WSb2O8 (Cmcm, no. 63) was studied in r2SCAN+rVV10, where its bulk elastic modulus equals 163 GPa. Within r²SCAN, Tb6Zr6N11 (C2/m, no. 12) is found to have a bulk elastic modulus of 192 GPa. Within r2SCAN+rVV10, ZnIn2TiO6 (R3) is found to have a bulk elastic modulus of 190 GPa. Within r²SCAN, Y2Ge2O7 (C2/m, no. 12) is found to have a bulk elastic modulus of 132 GPa. Sr3Sc4O9 (R3, no. 146) was studied in r²SCAN, where its bulk elastic modulus equals 133 GPa. Cs2CaP2S6 (P21/c, no. 14) was studied in r2SCAN+rVV10, where its bulk elastic modulus equals 18 GPa. Within r2SCAN+rVV10, Th2As2S (Pnma, no. 62) is found to have a bulk elastic modulus of 87 GPa. Within r2SCAN+U, BaMgO2 (P3121, no. 152) is found to have a bulk elastic modulus of 86 GPa.